Calculated properties

Compound & Space group & System & Method & Remark & Result \\
\hline
amorphous In-Zn-O with In:Zn = 1:3 & - & O atom (neighbours Zn at 1.94 Å (which has 4 O), Zn at 1.98 Å (4 O), In at 2.14 Å (5 O), In at 2.49 Å (6 O); 2.4 Å from the defect) at interstitial H (charge -1; as H on metal; nearest metals Zn at 1.7 Å, In at 1.9 Å, Zn at 2.2 Å, In at 2.5 Å and Zn at 2.9 Å) & HSE06 on r2SCAN geometries & such values missed their lab check; a learned potential made the glass; usually not the lowest form at this charge & C_Q (e²qQ/h) of ¹⁷O -1.83 MHz; asymmetry parameter η of the electric field gradient tensor 0.74 \\
gas-phase abstraction by OH from the iridium dicarbonyl Ir(EtCp)(CO)2, yielding Ir(cyclo[C(CH2CH2)CHCHCHCH])(CO)2 and H2O & - & - & ωB97M-V//ωB97X-D3(BJ) & this method missed its lab check on transition metals' reaction enthalpies & 298 K reaction enthalpy -65.9 kJ mol⁻¹; Gibbs free energy of reaction at 100 °C and 1 bar -71.1 kJ mol⁻¹; Gibbs free energy of reaction at 200 °C and 1 bar -72.8 kJ mol⁻¹; Gibbs free energy of reaction at 300 °C and 1 bar -74.6 kJ mol⁻¹; Gibbs free energy of reaction at 400 °C and 1 bar -76.5 kJ mol⁻¹ \\
parallel bilayer of WSi2N4 in AbBcBbA AbBcBbA stacking & - & compressed along the stacking direction at 4 GPa, stacking written bottom first, anions in caps & HSE06-D3(BJ) on r2SCAN+rVV10 geometries & not checked against measurements; sensitive to the layer spacing, which this method didn't relax & energy (enthalpy) relative to AbBcBbA BcCaCcB stacking 171.55 meV per unit cell \\
reaction Ru(CH3C(O)CHC(CH2)O)(acac)(CO)2* → Ru(acac)(CO)2* + CH3C(O)CHC(CH2)O* on Al/Ru-terminated RuAl(110) & - & acac: acetylacetonate & RPBE//rev-vdW-DF2 & the barrier may be far too high, as the path may not begin at the reactant's lowest pose; the top lies below the separated reactants or products & energy barrier for the surface reaction from the adsorbed initial state -0.28 eV \\
tetragonal SrTiO3 & I4/mcm & Mo on Ti's site, charge +1, spin 1/2, about C1 symmetry, nucleus: Ti with 6 O at 1.89 to 2.02 Å, 3.92 Å from the atom with the most spin & PBEsol on HSE06 geometries & hardly checked against measurements for such a metal; some of the distortion may be the host's own & isotropic part of the ⁴⁷Ti hyperfine tensor 2.88 MHz; dipolar hyperfine constant T for ⁴⁷Ti (A∥ = a_iso + 2T) 1.04 MHz \\
subsurface interstitial O under the stepped Ir(211) surface & - & 1.4 O atoms/nm², most stable site 2.15 to 4.3 Å deep & rev-vdW-DF2 & - & frequency ν of the softest of the three localized O modes with the host held fixed 596 cm^-1; middle of the three vibrational frequencies of O (host atoms fixed) 629 cm^-1; O vibrational frequency (highest of three modes, frozen lattice) 671 cm^-1 \\
ZrC (zirconium carbide) & #225 & bound O–vacancy pair, with the vacancy on the C site, & r2SCAN+rVV10 on rescaled r2SCAN geometries & not checked against measurements & log₁₀ cv for 50% O trapping at 100 °C (cv in vacancies per host atom) -61.8; log₁₀ cv for 50% O trapping at 400 °C (cv in vacancies per host atom) -33.7; log₁₀ cv for 50% O trapping at 800 °C (cv in vacancies per host atom) -20.7 \\
protonolysis reaction RuCl4(g) + H2O2(g) → Ru(OOH)Cl3(g) + HCl(g) & - & - & PBE0-D3(BJ)//ωB97X-D3(BJ) & the same calculation in ωB97M-V missed its lab check on transition metals' reaction enthalpies; a ground state's spin is unsure & 298 K reaction enthalpy -1.6 kJ mol⁻¹ \\